First-principles data

* Ir2Ni3B2 (C2/m): r2SCAN mean atoms-in-molecules (AIM) basin volume for Ni 9.3 Å³, mean atoms-in-molecules (AIM) basin volume for Ir 15.2 Å³, mean atoms-in-molecules (AIM) basin volume for B 6.5 Å³
* Ga2VTi3C2 (P3m1): r2SCAN (remark: metallic, and in good metals electrons carry most of the heat) Wiedemann–Franz estimate of κ_e at T = 300 K 23 W/(m·K), ratio of bulk modulus to shear modulus 1.36, speed of longitudinal sound waves 7.42 km/s, sound velocity v_T (shear mode) 4.52 km/s, mean sound velocity v_m 5.00 km/s, Debye temperature T_D 631 K, minimum lattice thermal conductivity 1.6 W/(m·K)
* Fe4Co8Ga3Si (R-3m): r2SCAN volume 11.3 A^3/atom
* GdGeSbO6 (P312): r2SCAN Gd-site V_zz -9.43 ×10²¹ V/m², EFG asymmetry parameter η at the Gd site 0.00, Gd quadrupolar coupling magnitude 290 MHz, highest-frequency Gd NQR line 145 MHz, Ge-site V_zz 1.20 ×10²¹ V/m², EFG asymmetry parameter η at the Ge site 0.00
* Zn9Ag2Ca3 (Immm): r2SCAN Fermi-level density of states 0.36 per eV per atom
* Pt2PdCo5 (I4/mmm): r2SCAN real part of the relative permittivity at 633 nm -9.8, imaginary permittivity ε″ at 633 nm 28
* Ca2Rb3Br3Cl4 (Immm): r²SCAN+rVV10 nearest-neighbour Ca–Cl distance 2.65 Å, nearest-neighbour Ca–Br distance 2.81 Å, nearest-neighbour Rb–Cl distance 3.18 Å, nearest-neighbour Rb–Br distance 3.56 Å
* Au4Ba2Ge3As (P-4m2): r2SCAN hyperbolic spectral bandwidth Δ(ħω) 0.00 eV, interband ε_2 averaged over 800–2500 nm 35
* TmNi2SbO6 (R3): r²SCAN+U electron band mass 0.41 m0
* CuCo2La5 (I4/mcm): r2SCAN mean atoms-in-molecules (AIM) basin volume for La 26.7 Å³, mean atoms-in-molecules (AIM) basin volume for Co 23.1 Å³, mean atoms-in-molecules (AIM) basin volume for Cu 29.4 Å³
* C14 Mn2Ti: r2SCAN n(Ti 3d) per atom summed over filled states 2.9, E_F-referenced center of mass of the occupied Ti 3d partial DOS -1.46 eV, n(Mn 3d) per atom summed over filled states 5.7, E_F-referenced center of mass of the occupied Mn 3d partial DOS -2.71 eV
* HfPuRb2Te4 (P2/m): r²SCAN+rVV10 Pu 6d partial density of states at the Fermi level per eV per Pu atom 0.29, Pu 5f partial density of states at the Fermi level per eV per Pu atom 2.28, Hf 5d partial density of states at the Fermi level per eV per Hf atom 0.86, Te 5s partial density of states at the Fermi level per eV per Te atom 0.003, Te 5p partial density of states at the Fermi level per eV per Te atom 0.070
* Zn2Au8Sb (C2/m): r2SCAN Sb quadrupolar coupling magnitude 77.1 MHz, highest-frequency Sb NQR line 22.3 MHz
* WNa6P4 (P63mc): r²SCAN shifted to the HSE06 gap theoretical optical absorption onset relative to E_g 0.04 eV, photon energy at which the direct absorption coefficient reaches 10 μm⁻¹ 2.07 eV, linear absorption coefficient (direct transitions, 589 nm) 16 per μm, ideal PCE at 0.5 μm absorber thickness (direct transitions only) 23.9 %
* TiNb12Al3 (Pmmm): r2SCAN bare Drude plasma energy 3.00 eV, lowest plasmon energy 19.22 eV, negative of the ratio of the real to the imaginary part of the permittivity at 633 nm 0.19, solar absorptivity of the opaque material 34 %, visible light transmittance of a 10 nm film 17 %, hyperbolic spectral bandwidth Δ(ħω) 0.00 eV
* V2InK3Cl9 (P-3m1): r²SCAN+U+rVV10 magnetic moment 0.00 μ_B/atom
* BaGa2Te4 (I422): r²SCAN+rVV10 G-modulus 16.6 GPa, elastic modulus (E) 41.2 GPa, Poisson's ratio 0.24, ρ_calc 5.37 g cm⁻³, inverse volume compressibility 26.4 GPa, universal anisotropy index A^U 0.26
* CuRhMg3 (Cmcm): r2SCAN volume 16.2 A^3/atom
* OsTl3Br7 (P1): r²SCAN+rVV10 theoretical E_gap 0.33 eV
* AuBaGe2 (Cmcm): r2SCAN Ba 5d partial density of states at the Fermi level per eV per Ba atom 0.31, Au 5d partial density of states at the Fermi level per eV per Au atom 0.048, Ge 4s partial density of states at the Fermi level per eV per Ge atom 0.019, Ge 4p partial density of states at the Fermi level per eV per Ge atom 0.27
* IrNaKCl6 (P-31c): r²SCAN+rVV10 magnetic moment 0.00 μ_B/atom
* BaAsS3 (Pna21): r²SCAN+rVV10 Ba-site V_zz -5.00 ×10²¹ V/m², EFG asymmetry parameter η at the Ba site 0.65, Ba quadrupolar coupling magnitude 28.5 MHz, highest-frequency Ba NQR line 15.2 MHz, As-site V_zz 7.89 ×10²¹ V/m², EFG asymmetry parameter η at the As site 0.77
* GaPtZr (P-62c): r2SCAN G-modulus 81.3 GPa, elastic modulus (E) 210 GPa, Poisson's ratio 0.29, ρ_calc 11.2 g cm⁻³, inverse volume compressibility 169 GPa, universal anisotropy index A^U 0.11
* Cd2SrRb3F9 (P-3m1): r2SCAN DOS effective mass m_d* of the conduction band 0.52 m0, effective density of states in the conduction band at 300 K 9.4e+18 cm⁻³, energy offset of the second conduction band from the first 2.50 eV, effective mass of holes 1.8 m0, density-of-states mass m_d* for holes 10 m0, N_V (300 K) 7.9e+20 cm⁻³
* ZnTlCsF6 (Imma): r2SCAN electron band mass 0.73 m0
* antiperovskite SnMn3N: r2SCAN magnetic moment 0.00 μ_B/atom [experiment: saturation moment per atom 0.396 μB (perovskite, ferromagnetic, per Mn atom)]
* AlFeV (I4mm): r2SCAN absorption cross section per particle volume (C_abs/V) for a small sphere immersed in water, 400 to 700 nm 11 μm²/μm³, absorption cross section per particle volume (C_abs/V) for a small sphere immersed in water, 700 to 1350 nm 4.9 μm²/μm³
* GaTeSe2 (P1): r²SCAN+rVV10 Te 5p-band center vs. VBM (occupied states) -3.31 eV, n(Se 4p) per atom summed over filled states 4.4, Se 4p-band center vs. VBM (occupied states) -3.41 eV
* Be2Ir (Cmcm): r2SCAN ΔH_f -0.61 eV atom⁻¹
* MgHgZn2Se4 (I-42m): r²SCAN+rVV10 volume 24.8 A^3/atom
* NiRaIO6 (P312): r2SCAN elastic constant C11 176 GPa, elastic constant C12 79.5 GPa, elastic constant C13 54.0 GPa, elastic constant C33 134 GPa, elastic constant C44 35.7 GPa, elastic constant C15 -16.9 GPa
* PuFeLiO6 (P42nm): r²SCAN+U nearest-neighbour Fe–O distance 1.79 Å, nearest-neighbour Pu–O distance 1.89 Å, nearest-neighbour Li–O distance 1.97 Å